Calculated properties

HSE06 on r2SCAN geometries predicts that a Zn atom (neighbours O at 1.95, 1.96 and 2.20 Å; H at 1.56 Å; nearest metal Zn at 2.73 Å; 1.56 Å from the defect) at an O vacancy holding one H (charge 0; as H on metal; the missing O was bonded to 1 Ga and 3 Zn; nearest metals Zn at 1.5 Å, Zn at 1.9 Å, Zn at 2.3 Å, Ga at 2.5 Å and In at 3.6 Å) in a-InGaZnO (In:Ga:Zn = 1:3:6) (remark: a learned potential made the glass; it may ionize in a larger cell; this form is never the stable one in HSE06) has a net s spin on the atom (in its PAW sphere) of 0.016 electrons, a net p spin on the atom (in its PAW sphere) of 0.011 electrons and a net d spin on the atom (in its PAW sphere) of 0.002 electrons.
HSE06 on r2SCAN geometries gives a Ga atom (neighbours O at 1.82, 1.83 and 1.85 Å; nearest metal Zn at 2.68 Å; 2.71 Å from the defect) at an O vacancy holding one H (charge 0; as H on metal; the missing O was bonded to 1 Ga and 2 Zn; nearest metals Zn at 1.8 Å, Zn at 2.1 Å, Zn at 2.7 Å, Ga at 2.7 Å and Zn at 2.8 Å) in amorphous Ga-Zn oxide (Ga:Zn = 1:5) (remark: a learned potential made the glass; this form is never the stable one in HSE06) a net s spin on the atom (in its PAW sphere) of 0.047 electrons, a net p spin on the atom (in its PAW sphere) of 0.070 electrons and a net d spin on the atom (in its PAW sphere) of 0.025 electrons.
HSE06 on r2SCAN geometries predicts that a Zn atom (neighbours O at 1.96, 1.98, 1.98, 2.02 and 2.36 Å; nearest metal Ga at 3.07 Å; 2.06 Å from the defect) at an O vacancy with one H 3.6 Å away (charge 0; as H on metal; the missing O was bonded to 2 Ga and 1 Zn; the metals nearest to the vacant site are Ga at 1.6 Å, Ga at 1.8 Å, Zn at 2.1 Å, Ga at 3.2 Å and Ga at 3.3 Å) in amorphous Ga-Zn mixed oxide with a molar Ga-to-Zn ratio of 2:1 (remark: a learned potential made the glass; this form is never the stable one in HSE06) has a net s spin on the atom (in its PAW sphere) of -0.001 electrons, a net p spin on the atom (in its PAW sphere) of -0.001 electrons and a net d spin on the atom (in its PAW sphere) of 0.001 electrons.
LAK on r2SCAN geometries predicts that a Ga atom (neighbours O at 1.84, 1.84, 1.92, 1.94 and 2.10 Å; nearest metal Ga at 2.91 Å; 4.92 Å from the defect) at an O vacancy holding one H (charge 0; as H on metal; the missing O was bonded to 3 Ga; nearest metals Ga at 1.9 Å, Ga at 2.1 Å, Ga at 2.3 Å, Ga at 3.1 Å and Ga at 3.1 Å) in amorphous-phase Ga2O3 (remark: a learned potential made the glass; this form is never the stable one in HSE06) has a net s spin on the atom (in its PAW sphere) of 0.008 electrons, a net p spin on the atom (in its PAW sphere) of 0.007 electrons and a net d spin on the atom (in its PAW sphere) of 0.002 electrons.
DFT (r2SCAN) gives an In atom (neighbours O at 2.03, 2.06, 2.16, 2.22 and 2.25 Å; nearest metal Ga at 3.04 Å; 7.1 Å from the defect) at an O vacancy holding one H (charge 0; as H on metal; the missing O was bonded to 2 In and 2 Ga; nearest metals Ga at 1.7 Å, Ga at 2.3 Å, In at 2.4 Å, In at 2.6 Å and Ga at 3.6 Å) in amorphous In-Ga oxide (In:Ga = 1:2) (remark: a learned potential made the glass; it may ionize in a larger cell; this form is never the stable one in HSE06) a net s spin on the atom (in its PAW sphere) of 0.005 electrons, a net p spin on the atom (in its PAW sphere) of 0.003 electrons and a net d spin on the atom (in its PAW sphere) of 0.002 electrons.
LAK on r2SCAN geometries predicts that an O atom (neighbours Ga at 1.91 Å (which has 4 O), In at 2.13 Å (3 O), In at 2.20 Å (5 O); 2.96 Å from the defect) at an O vacancy holding one H (charge 0; as H on metal; the missing O was bonded to 3 In and 1 Zn; nearest metals Zn at 1.8 Å, In at 2.2 Å, In at 2.4 Å, In at 2.4 Å and Ga at 3.7 Å) in amorphous InGaZnO4 (remark: a learned potential made the glass; it may ionize in a larger cell; this form is never the stable one in HSE06) has a net s spin on the atom (in its PAW sphere) of 0.006 electrons and a net p spin on the atom (in its PAW sphere) of 0.074 electrons.
HSE06 on r2SCAN geometries predicts that a Ga atom (neighbours O at 1.84, 1.85, 1.87 and 1.91 Å; nearest metal Ga at 3.09 Å; 3.48 Å from the defect) at an O vacancy with one H 4.3 Å away (charge 0; as H on metal; the missing O was bonded to 3 Ga; the metals nearest to the vacant site are Ga at 1.7 Å, Zn at 2.0 Å, In at 2.1 Å, Ga at 3.1 Å and Zn at 3.4 Å) in a-InGaZnO (In:Ga:Zn = 1:4:1) (remark: a learned potential made the glass; this form is never the stable one in HSE06) has a net s spin on the atom (in its PAW sphere) of 0.002 electrons, a net p spin on the atom (in its PAW sphere) of 0.003 electrons and a net d spin on the atom (in its PAW sphere) of 0.001 electrons.
DFT (r2SCAN) gives a Ga atom (neighbours O at 1.85, 1.86 and 1.86 Å; nearest metal Ga at 3.05 Å; 1.95 Å from the defect) with the most spin in its sphere at an O vacancy holding one H (charge 0; as H on metal; the missing O was bonded to 2 In and 1 Ga; nearest metals Ga at 2.0 Å, In at 2.0 Å, In at 2.1 Å, In at 3.7 Å and Ga at 3.7 Å) in amorphous In-Ga mixed oxide with a molar In-to-Ga ratio of 1:1 (remark: a learned potential made the glass; it may ionize in a larger cell; this form is never the stable one in HSE06) a net s spin on the atom (in its PAW sphere) of 0.139 electrons, a net p spin on the atom (in its PAW sphere) of 0.101 electrons and a net d spin on the atom (in its PAW sphere) of 0.004 electrons.
HSE06 on r2SCAN geometries predicts that an O atom (neighbours Zn at 1.90 Å (which has 4 O), Zn at 1.94 Å (4 O), Zn at 2.06 Å (4 O), In at 2.28 Å (4 O); 3.19 Å from the defect) at an O vacancy with one H 4.7 Å away (charge 0; as H on metal; the missing O was bonded to 1 In and 2 Zn; the metals nearest to the vacant site are In at 1.6 Å, Zn at 2.2 Å, Zn at 2.4 Å, Zn at 3.1 Å and Ga at 3.4 Å) in a-InGaZnO (In:Ga:Zn = 1:1:2) (remark: a learned potential made the glass; it may ionize in a larger cell; this form is never the stable one in HSE06) has a net s spin on the atom (in its PAW sphere) of 0.008 electrons and a net p spin on the atom (in its PAW sphere) of 0.081 electrons.
HSE06 on r2SCAN geometries predicts that an In atom (neighbours O at 2.06, 2.10, 2.12, 2.18 and 2.23 Å; nearest metal Zn at 3.11 Å; 2.41 Å from the defect) at an O vacancy holding one H (charge 0; as H on metal; the missing O was bonded to 1 In and 3 Zn; nearest metals Zn at 2.0 Å, Zn at 2.3 Å, Zn at 2.3 Å, In at 2.4 Å and Zn at 2.7 Å) in amorphous In-Zn mixed oxide with a molar In-to-Zn ratio of 1:2 (remark: a learned potential made the glass; it may ionize in a larger cell; this form is never the stable one in HSE06) has a net s spin on the atom (in its PAW sphere) of 0.002 electrons, a net p spin on the atom (in its PAW sphere) of 0.001 electrons and a net d spin on the atom (in its PAW sphere) of 0.002 electrons.
HSE06 on r2SCAN geometries gives an In atom (neighbours O at 2.08, 2.13 and 2.14 Å; nearest metal Zn at 2.78 Å; 2.48 Å from the defect) with the most spin in its sphere at an O vacancy holding one H (charge 0; as H on metal; the missing O was bonded to 1 In and 2 Zn; nearest metals Zn at 1.6 Å, In at 2.1 Å, In at 2.5 Å, Ga at 3.0 Å and Zn at 3.0 Å) in a-InGaZnO (In:Ga:Zn = 1:1:4) (remark: a learned potential made the glass; this form is never the stable one in HSE06) a net s spin on the atom (in its PAW sphere) of 0.253 electrons, a net p spin on the atom (in its PAW sphere) of 0.106 electrons and a net d spin on the atom (in its PAW sphere) of -0.003 electrons.
HSE06 on r2SCAN geometries predicts that an In atom (neighbours O at 2.08, 2.15, 2.18, 2.18, 2.22 and 2.30 Å; nearest metal Zn at 2.93 Å; 4.99 Å from the defect) at an O vacancy holding one H (charge 0; as H on metal; the missing O was bonded to 2 In and 1 Ga; nearest metals In at 1.7 Å, Ga at 2.0 Å, In at 2.2 Å, Zn at 3.8 Å and In at 3.9 Å) in a-InGaZnO (In:Ga:Zn = 2:1:1) (remark: a learned potential made the glass; it may ionize in a larger cell; this form is never the stable one in HSE06) has a net s spin on the atom (in its PAW sphere) of 0.001 electrons, a net p spin on the atom (in its PAW sphere) of 0.000 electrons and a net d spin on the atom (in its PAW sphere) of 0.000 electrons.
LAK on r2SCAN geometries predicts that an O atom (neighbours In at 2.12 Å (which has 5 O), In at 2.13 Å (3 O), Zn at 2.19 Å (5 O), In at 2.23 Å (6 O); 2.92 Å from the defect) at an O vacancy with one H 2.7 Å away (charge 0; as H on metal; the missing O was bonded to 3 In; the metals nearest to the vacant site are In at 1.7 Å, Zn at 2.4 Å, In at 2.5 Å, Zn at 2.5 Å and Zn at 3.2 Å) in amorphous In-Zn mixed oxide with a molar In-to-Zn ratio of 2:1 (remark: a learned potential made the glass; the structure isn't a minimum in HSE06; it may ionize in a larger cell; this form is never the stable one in HSE06) has a net s spin on the atom (in its PAW sphere) of 0.003 electrons and a net p spin on the atom (in its PAW sphere) of 0.039 electrons.
HSE06 on r2SCAN geometries gives a Zn atom (neighbours O at 1.90, 2.05 and 2.09 Å; nearest metal Zn at 2.65 Å; 1.9 Å from the defect) at an O vacancy holding one H (charge 0; as H on metal; the missing O was bonded to 1 Ga and 3 Zn; nearest metals Zn at 1.8 Å, Ga at 1.9 Å, Zn at 1.9 Å, Zn at 2.0 Å and Zn at 3.7 Å) in amorphous Ga-Zn mixed oxide with a molar Ga-to-Zn ratio of 1:1 (remark: a learned potential made the glass; it may ionize in a larger cell; this form is never the stable one in HSE06) a net s spin on the atom (in its PAW sphere) of 0.087 electrons, a net p spin on the atom (in its PAW sphere) of 0.060 electrons and a net d spin on the atom (in its PAW sphere) of 0.007 electrons.
DFT (r2SCAN) predicts that an O atom (neighbours Ga at 1.87 Å (which has 5 O), Zn at 1.91 Å (5 O), In at 2.15 Å (4 O); 2.62 Å from the defect) at an O vacancy holding one H (charge 0; as H on metal; the missing O was bonded to 2 In and 1 Ga; nearest metals Ga at 2.0 Å, In at 2.1 Å, In at 2.2 Å, In at 3.2 Å and Zn at 3.3 Å) in a-InGaZnO (In:Ga:Zn = 1:2:1) (remark: a learned potential made the glass; it may ionize in a larger cell; this form is never the stable one in HSE06) has a net s spin on the atom (in its PAW sphere) of 0.003 electrons and a net p spin on the atom (in its PAW sphere) of 0.024 electrons.
LAK on r2SCAN geometries predicts that an In atom (neighbours O at 2.08, 2.12, 2.13, 2.16 and 2.19 Å; nearest metal In at 3.07 Å; 2.2 Å from the defect) at an O vacancy (charge +1; the missing O was bonded to 2 In and 1 Ga; nearest metals In at 1.8 Å, In at 2.2 Å, Ga at 2.8 Å, In at 3.2 Å and In at 3.5 Å) in a-InGaZnO (In:Ga:Zn = 10:1:1) (remark: a learned potential made the glass; it may ionize in a larger cell; this form is never the stable one in HSE06) has a net s spin on the atom (in its PAW sphere) of 0.003 electrons, a net p spin on the atom (in its PAW sphere) of 0.005 electrons and a net d spin on the atom (in its PAW sphere) of 0.006 electrons.